1. intermetallic Ti₄Zn (I4/mmm, No. 139), +2.4% (100) biaxial strain, out-of-plane dimension fixed: HSEsol density of states within about 0.2 eV of the Fermi level 0.770 states/eV per atom, energy relative to the unstrained cell 17.45 meV/atom, mean in-plane stress, positive in tension 6.702 GPa
2. KAgB2O4 (Cm): MVS (remark: doubtful) hole mass (harmonic mean over directions) 3.063 m_e
3. Ni3In (Pm-3m), -1.2% uniaxial strain along [001]: HSE density of states within about 0.2 eV of the Fermi level 0.321 states/eV per atom, spin polarisation near the Fermi level -3.60 %, largest spin moment on one atom 0.594 μB, energy relative to the unstrained cell 0.540 meV/atom, uniaxial stress, positive in tension -0.917 GPa
4. SrCo2Pb2 (I4/mmm): LDA calculated band gap 0.00 eV
5. zirconium hafnium niobium nitride ZrHfNbN₃ (P3m1, No. 156): HSE lowest optical phonon at the zone centre (negative if imaginary) 125.9 cm⁻¹
6. Pt4Au (I4/m): r2SCAN+D3(BJ) formation energy 0.05 eV/atom
7. M'-type GdTaO₄, biaxially strained by +2% in the (001) plane: r²SCAN largest spin moment on one atom 6.928 μB, energy relative to the unstrained cell 7.990 meV/atom, mean in-plane stress, positive in tension 4.859 GPa
8. intermetallic SrYGa₂ (Amm2, No. 38): GGA-PBEsol density 4.961 g/cm³, mean distance to the nearest neighbour 2.866 Å, lattice constant a 4.160 Å, lattice constant b 4.350 Å, lattice constant c 11.69 Å, mean distance from the Y site to its 6 nearest neighbours 3.075 Å
9. Mn₈B₃C (P422, No. 89): r²SCAN density 7.908 g/cm³, mean distance to the nearest neighbour 2.094 Å, lattice constant a 4.989 Å, lattice constant c 4.083 Å, mean distance from B to its 10 nearest neighbours 2.121 Å, mean distance from C to its 10 nearest neighbours 2.104 Å
10. Cs₂Be₂Br₅Cl (Cm, No. 8): r²SCAN electron effective mass 0.36 m_e
11. barium yttrium silver sulfide Ba₂YAg₅S₆ (C2/m, No. 12): PET-MAD-S 1.6 (machine-learned potential) volume 23.3 Å³/atom
12. intermetallic Ti₄RhAu (P4/mmm, No. 123): MACE-MPA-0 (machine-learned potential) shear modulus (Hill average) 65.34 GPa, Young's modulus (Hill average) 172.9 GPa, elastic constant C11 239.9 GPa, elastic constant C12 112.5 GPa, elastic constant C13 135.9 GPa, elastic constant C33 216.6 GPa